DFT results

According to RPBE//rev-vdW-DF2, the reaction MoHCp(CO)3* + O* → MoHCp(CO)2* + CO2* on Mo(110) (remark: only an estimate, as no saddle converged) has a reaction barrier referenced to the separately adsorbed reactants of 1.74 eV.
At the rev-vdW-DF2 level, the reaction Ru(chd)(CO)3* + O* → Ru(cyclo[CH2CHCHCHCHCH])(CO)3* + OH* on Ru(10-11) (chd: 1,3-cyclohexadiene) (remark: this method missed its lab check; a lower path, on which other bonds change too, may exist) shows a reaction barrier referenced to the separately adsorbed reactants of 1.55 eV.
According to optB88-vdW//rev-vdW-DF2, the reaction of adsorbed cyclo[CCCH2CH2CCHCH2CH2] with adsorbed O to adsorbed cyclo[CCCH2CH2CHCCH2CH] and OH on Ir(211) (remark: the same calculation in rev-vdW-DF2 missed its lab check; the barrier may be too low, as DFT didn't follow the whole path) has a reaction barrier referenced to the separately adsorbed reactants of 2.29 eV.
At the rev-vdW-DF2 level, the reaction H2* + Cl* → HCl* + H* on Rh(111) precovered with 4.0 Cl per nm² (1.01 nm² cell) (remark: this method missed its lab check on clean surfaces' barriers; a stray imaginary mode, so a lower structure may lie near; DFT didn't follow the whole path; the top lies below the separated reactants or products) shows a reaction barrier referenced to the separately adsorbed reactants of 0.46 eV.
According to rev-vdW-DF2, the reaction Ta(N(CH3)2)2* + H* → Ta(N(CH3)2)* + HN(CH3)2* on Al-terminated Al3Ta(110) (remark: this method missed its lab check; the saddle is only one stage's, and another may be higher; DFT didn't follow the whole path) has a reaction barrier referenced to the separately adsorbed reactants of 1.22 eV.